Relaxed structures from a DFT study of these cases:
- an O vacancy with added H near the interface of amorphous SiO2 on amorphous InGaZnO4 (model 2)
- an O vacancy near the interface of amorphous SiO2 on amorphous InGaZnO4 (model 2)

They can include metastable forms and reference structures, such as a clean host or a free molecule. Learned potentials proposed many of the starting structures, and made any amorphous part.

A periodic cell (Ga20In20O149Si35Zn20, charge +2), relaxed in r2SCAN:
244
Lattice="11 0 0 0 11 0 0 0 26.7144" pbc="T T T"
In 0.004 8.985 0.112
O 3.78 9.194 0.168
O 6.607 1.161 0.27
O 7.247 3.654 0.439
Zn 8.492 0.894 0.497
O 6.567 6.745 0.547
O 6.819 9.328 0.808
Zn 5.464 10.683 0.808
O 9.688 10.528 0.883
Zn 10.473 3.777 1.01
Ga 2.348 10.836 1.079
Zn 2.728 7.753 1.268
O 1.222 1.231 1.409
O 9.883 7.862 1.484
O 9.368 2.303 1.561
O 3.969 6.356 1.669
O 1.468 9.37 1.769
O 4.002 0.187 1.89
O 8.946 5.219 1.911
O 0.821 4.472 2.224
Zn 10.896 6.438 2.224
Zn 1.979 2.615 2.324
In 8.515 9.235 2.261
Zn 10.504 0.868 2.417
In 5.757 6.694 2.528
In 7.797 3.372 2.564
O 1.588 7.058 2.933
O 3.396 3.459 3.124
In 2.861 5.434 3.227
O 7.531 7.623 3.388
O 8.926 10.928 3.449
O 6.511 2.06 3.479
Ga 4.511 10.411 3.535
O 6.713 5.096 3.592
Ga 1.625 8.764 3.645
Ga 8.511 5.921 3.687
O 3.507 8.898 3.78
O 6.331 10.233 3.767
O 0.502 2 3.865
Zn 4.734 2.496 4.102
In 0.038 4.003 4.136
O 8.997 3.929 4.323
O 10.235 6.303 4.275
O 4.462 6.376 4.407
Ga 7.322 0.728 4.485
O 3.82 0.725 4.632
O 0.861 10.172 4.611
Zn 1.846 0.964 4.736
Zn 6.892 8.668 5.088
O 1.619 4.875 5.245
Zn 9.906 10.796 5.199
Ga 5.734 5.226 5.314
Ga 3.699 7.811 5.469
O 1.744 7.921 5.552
O 8.7 1.309 5.675
O 4.561 3.742 5.688
O 8.543 9.379 5.883
O 5.082 9.049 5.987
O 6.623 6.796 6.117
In 0.24 6.459 6.215
O 6.241 1.013 6.266
Ga 2.776 3.775 6.255
O 2.27 1.978 6.379
In 8.974 3.297 6.422
O 7.024 4.287 6.385
Ga 1.105 9.553 6.512
In 4.432 0.039 6.596
O 0.006 0.05 6.895
O 9.516 5.396 6.978
O 3.914 6.741 7.021
Zn 6.084 2.805 7.269
Ga 7.733 5.86 7.3
O 2.724 9.943 7.265
Zn 7.894 0.562 7.397
O 10.831 3.118 7.445
Ga 0.805 1.573 7.504
Zn 5.54 7.754 7.525
O 10.87 8.382 7.459
Ga 9.026 8.862 7.559
O 2.758 4.201 8.029
O 8.001 2.397 8.147
O 1.031 6.156 8.243
Ga 2.952 6.069 8.42
O 8.178 7.447 8.351
O 4.419 0.67 8.618
O 8.374 10.2 8.675
Zn 0.157 4.485 8.816
Zn 3.317 2.53 8.903
O 5.362 3.125 9.014
O 7.195 5.269 9.04
O 5.396 8.817 9.039
O 1.642 1.459 9.123
In 3.504 9.77 9.215
Ga 0.631 7.869 9.266
O 2.548 7.794 9.558
Ga 8.589 2.767 9.835
O 4.23 5.885 9.795
Ga 8.693 6.207 9.817
Ga 5.656 4.707 9.918
O 0.475 9.632 10.026
Zn 9.773 10.587 10.015
O 9.935 1.532 10.116
O 9.487 4.431 10.157
O 10.279 7.136 10.247
In 6.918 8.922 10.403
In 5.281 1.401 10.456
Ga 0.655 1.986 10.559
O 1.013 3.83 10.789
O 3.658 2.64 10.873
O 7.341 2.182 11.102
O 3.448 10.618 11.093
Ga 3.703 7.109 11.166
O 7.837 7.113 11.189
O 6.052 10.666 11.339
O 8.669 9.744 11.484
Ga 2.704 3.918 11.668
O 5.885 4.755 11.749
In 1.529 10.118 11.759
Zn 10.54 4.685 11.923
O 5.306 7.917 11.889
O 0.861 1.098 12.123
O 2.986 5.682 12.222
In 9.62 7.961 12.255
O 2.692 8.27 12.287
In 7.607 0.418 12.458
Zn 6.894 3.404 12.686
O 10.749 6.315 12.836
In 6.666 6.407 12.804
In 4.349 9.683 12.806
Zn 1.44 7.04 13.156
O 0.284 9.06 13.302
O 2.523 3.423 13.431
O 6.163 1.844 13.489
O 8.072 4.755 13.501
O 10.324 3.471 13.568
O 9.033 0.743 13.8
O 8.129 7.596 13.827
O 2.43 10.48 13.815
In 0.903 2.093 13.916
O 5.584 10.489 14.223
In 3.437 5.055 14.271
O 5.26 6.182 14.441
Si 9.166 4.111 14.541
Si 1.127 9.835 14.498
Si 5.6 1.01 14.779
O 0.164 0.05 15.005
O 2.135 6.493 15.026
Si 9.521 10.994 15.116
O 4.154 1.578 15.26
O 8.886 9.539 15.294
O 8.294 3.03 15.376
Si 8.151 8.119 15.358
O 4.005 8.208 15.627
O 9.86 5.027 15.703
Si 5.275 7.203 15.742
O 1.594 2.422 15.76
O 6.599 8.082 15.848
O 1.421 8.892 15.768
O 6.614 1.153 16.047
Si 2.493 7.722 16.032
Si 3.116 2.399 16.172
O 3.745 4.004 16.206
O 9.21 0.806 16.463
Si 8.006 1.87 16.458
O 8.961 7.293 16.467
Si 9.419 5.859 17.025
O 5.016 6.214 17.001
Si 4.646 4.702 17.423
O 5.969 3.831 17.564
O 2.491 7.36 17.593
O 3.137 1.915 17.703
O 8.199 5.139 17.805
O 8.052 2.462 17.957
O 10.572 6.108 18.133
Si 7.385 3.865 18.353
O 0.726 0.751 18.474
Si 2.017 1.719 18.84
O 3.842 4.663 18.801
Si 2.564 7.801 19.145
O 2.964 9.358 19.326
O 9.825 9.749 19.287
O 1.421 3.121 19.366
Si 10.85 10.989 19.617
Si 10.844 6.481 19.69
O 1.134 7.444 19.786
O 7.207 3.925 19.937
O 2.899 0.974 19.993
O 3.671 6.971 19.966
Si 3.84 5.399 20.251
O 9.661 7.357 20.389
Si 2.568 10.462 20.442
O 9.961 1.049 20.491
O 0.084 5.095 20.51
Si 9.274 8.907 20.604
O 0.98 10.378 20.634
Si 1.238 3.977 20.725
O 5.218 5.246 21.043
O 7.685 8.967 21.026
O 2.623 4.745 21.083
Si 6.582 4.445 21.317
O 3.318 10.204 21.844
Si 9.457 0.442 21.913
O 0.927 2.93 21.921
O 9.851 9.825 21.872
O 7.647 5.396 22.035
O 7.836 0.406 22.091
O 6.219 3.164 22.235
Si 7.325 9.866 22.349
O 5.731 9.783 22.604
Si 4.429 10.634 22.887
O 4.74 1.181 23.104
O 10.155 1.29 23.094
Si 0.562 2.08 23.227
O 9.762 4.649 23.439
Si 8.453 5.634 23.405
O 9.082 7.136 23.395
Si 5.447 2.602 23.5
O 1.668 0.899 23.558
O 7.968 9.453 23.774
O 4.224 3.546 24.028
O 0.983 5.759 24.392
Si 9.022 8.395 24.398
O 3.692 10.212 24.417
O 0.542 3.09 24.502
Si 10.87 4.581 24.601
O 7.532 5.372 24.685
O 6.458 2.432 24.762
Si 2.396 0.478 24.919
O 3.184 7.386 24.887
O 10.43 8.938 24.882
O 5.616 8.432 25.272
Si 4.016 8.691 25.382
Si 3.598 3.4 25.52
Si 2.098 6.24 25.472
O 2.97 1.842 25.587
O 8.216 7.887 25.767
O 2.783 4.763 25.875
O 1.672 10.583 26.012
O 10.185 4.721 26.081
Si 6.263 2.648 26.367
Si 6.748 8.121 26.418
O 4.764 3.203 26.633
In 8.192 5.499 26.604
O 1.393 7.03 26.698
